formula  functional  closest Zr(ads)–Al(surf) contact [Å]  r_max(Zr–C), adsorbate-internal bonds [Å]  largest C-C bond length inside the adsorbate [Å]
ZrCp adsorbed on Al-terminated D023-ZrAl3(110)  rev-vdW-DF2  2.77  2.52  1.43